Simulation summary

With RPBE//rev-vdW-DF2, we obtain for conversion of the ring species cyclo[C(CHC)CHCCHCHCH]* to cyclo[C(CHC)CCCHCHCH]* with release of H* onto Ru(0001) a forward activation barrier from the adsorbed reactant of 0.48 eV.